DFT results

Ag2MgGeTeS3 [Cc] by DFT (PBEsol) -> density 4.754 g/cm³, mean distance to the nearest neighbour 2.371 Å, lattice constant a 11.10 Å, lattice constant b 8.145 Å, lattice constant c 8.293 Å, β of the conventional cell 90.89 °
NiCu2Al3 [P-3m1] by PET-OMat-S (machine-learned potential) -> volume 12.7 Å³/atom
ordered Hf0.5Zr0.5S2 [C2/m] by PBE+D3(BJ) -> lattice constant a 13.07 Å, lattice constant b 3.617 Å, lattice constant c 6.262 Å, density 5.087 g/cm³, mean distance to the nearest neighbour 2.539 Å, β of the conventional cell 118.6 °
TiTaAl4 [Amm2], (010) surface, 5.8 Å film by DFT (PBE) -> work function 4.30 eV
SnPN3 [Amm2], point defect V_P[0], 30-atom cell by DFT (PBE) (remark: doubtful: the moment doesn't fit the electron count, so bands are partly filled on this k-mesh) -> net spin moment of the cell 4.842 μB, largest spin moment on one atom 0.938 μB
NiCu2 [Immm], (010) surface, 3.5 Å film by vdW-DF-cx -> density of states within about 0.2 eV of the Fermi level 0.956 states/eV per atom
Ru2Co4PtGe2Si2 [P3m1] by MS2 -> net magnetic moment 0.35 μB/atom
rhombohedral MoS2 by r2SCAN+D3(BJ)-ATM -> formation energy -1.06 eV/atom; vs lab value: MoS2 (P63/mmc): formation enthalpy -65.8 kcal/mol (298 K, crystalline, fluorine bomb calorimetry)
ScAl3O6 [R3], neutral O vacancy (site 2 of 2), 40-atom cell, from the pure elements by MACE-MPA-0 (machine-learned potential) -> formation energy 7.01 eV
BaAl2P2 [P63/mmc] by DFT (PBE) -> lattice constant a 3.982 Å, lattice constant c 17.94 Å, density 3.413 g/cm³, mean distance to the nearest neighbour 2.628 Å, shortest distance between two atoms 2.480 Å
ordered Sc0.5In0.5N [R-3m], (11-20) surface, 8.2 Å film by hybrid DFT (HSE06) -> ionization energy 4.31 eV
FeCoNi [Imm2], (100) surface, 3.7 Å film by DFT (PBE) -> density of states within about 0.2 eV of the Fermi level 1.340 states/eV per atom, largest spin moment on one atom 2.919 μB
L11 NiCu [R-3m], (11-20) surface, 3.7 Å film by MEAM (force field) -> surface energy 1.63 J/m2
ordered TiSe1.5Te0.5 [P3m1] by DFT-LDA -> density of states within about 0.4 eV of the Fermi level 0.618 states/eV per atom
ordered MgAl0.5In0.5 [P2/m], point defect V_Al[0], 32-atom cell by DFT (PBEsol) -> mean outward shift of the defect site's first shell of neighbours 0.006 Å, largest shift of a host atom 0.119 Å
Y2AlSi2 [Immm] by PET-OMAD-S (machine-learned potential) -> formation energy -0.80 eV/atom
CuPt-type In0.5Ga0.5As, (11-20) surface, 10.6 Å film by DFT (PBE) -> electron affinity 4.18 eV
LaMnSi [P4/nmm], point defect In_Si, 12.5% In by DFT (PBE) -> density of states within about 0.4 eV of the Fermi level 0.918 states/eV per atom, spin polarisation near the Fermi level -43.05 %, net spin moment of the cell 14.78 μB, largest spin moment on one atom 2.187 μB
Sn3S5Se [P3m1], point defect Cl_S (site 1 of 5), 1 in 20 by PBE+D3(BJ) -> lattice constant a 3.706 Å, lattice constant c 17.60 Å, mean distance from the doped site to its 3 nearest neighbours 2.767 Å, change in volume per atom 0.440 %
CdHg2Se3 [P3m1], (11-20) surface, 8.7 Å film by DFT (PBEsol) -> mean distance to the nearest neighbour 2.592 Å, distance between the film's outermost nuclei 7.026 Å, shortest distance between two atoms 2.585 Å
La5YO9 [Cm], point defect V_O[0] (site 4 of 9), 45-atom cell, from the pure elements by DFT (PBEsol) -> formation energy 6.50 eV
NiFe, (110) film, about 9 Å thick ({100} on the underlying cubic axes), with Ru for the outermost Fe by DFT (PBE) -> density of states within about 0.2 eV of the Fermi level 1.068 states/eV per atom, spin polarisation near the Fermi level -23.30 %, largest spin moment on one atom 2.722 μB
GaAlN2 [P3m1], neutral Ga interstitial, 36-atom cell by DFT (PBE) (remark: doubtful) -> net spin moment of the cell 0.452 μB, largest spin moment on one atom 0.083 μB
ScBi2AlO6 [R3] by DFT (PBEsol) -> lattice constant a 5.539 Å, lattice constant c 13.81 Å
CoAl [R-3m], (11-20) surface, 6.8 Å film by DFT (PBE) -> work function 4.12 eV
ordered In0.5Al0.5As0.5Sb0.5 [R3m] by PET-OMat-S (machine-learned potential) -> formation energy -0.17 eV/atom
CoNiGeSi [P21/m] by SevenNet-0 (machine-learned potential) -> formation energy -0.40 eV/atom
cubic BaZrO3 [Pm-3m] by PBEsol0 -> computed widest gap near the Fermi level 5.330 eV, computed gap between filled and empty levels 5.330 eV; vs lab value: band gap 5.3 eV (cubic perovskite)
Hg2ZnTe3 [Imm2] by DFT (r2SCAN) (remark: doubtful: the gap is so narrow that the bands may be crossed or inverted) -> computed band gap 0.13 eV
HfZr2CN2 [P-3m1], neutral N-on-C antisite, 24-atom cell, from the pure elements by PET-OMat-S (machine-learned potential) -> formation energy -1.63 eV
BGaAlP3 [Imm2], (010) surface, 7.2 Å film by HSE06@PBE -> computed smallest direct gap 1.768 eV
ordered Sb2S1.5TeSe0.5 [Pm] by DFT (r2SCAN) -> hole mass (harmonic mean over directions) 0.625 m_e